Calculated properties

formula  space group  system  theory  remark  result
CSi  P3m1  Te substituting for Si (TeSi) (site 4 of 5), 1-in-20 replacement  DFT-PBEsol  -  substitution energy 6.77 eV
Pd-Sn compound Pd3Sn  I4/mmm  (100) slab, 6.1 Å thin film  r²SCAN+SOC  -  density of states N(E) averaged over approximately E_F ± 0.2 eV 0.384 states/eV per atom
ordered Mg0.75Zn0.25O  P-43m  neutral Zn-on-Mg antisite defect (ZnMg), 32-atom simulation cell  DFT (LDA)  -  calculated maximum gap around the Fermi energy 2.535 eV; calculated HOMO-LUMO gap 2.535 eV
CGe6Si6Sn  P1  neutral Ge vacancy defect (VGe) (site 2 of 6), 28-atom supercell, referenced to the pure elements  PET-OMAD-S (machine-learned potential)  doubtful: this method may have relaxed the cell to another structure than the given one  formation energy 2.42 eV